Calculated properties

Cs₄AsI (R3̄m), P2/m configuration, 50% heteroatomic pairs | DFT-r2SCAN | configurational energy (R3̄m ordering taken as zero) 0.001 meV/atom
Hf₃ZrC₂ (C2/m) | OFR2 (remark: doubtful: it includes the strain energy of another functional's geometry) | configurational energy (R3̄m ordering taken as zero) 0.365 meV/atom